Computed values

- ZnBi₂F₁₂, O_F center (site 2 of 6) in a sheet, 8.33% O: DFT-LDA (remark: doubtful) CBM depth below vacuum 9.48 eV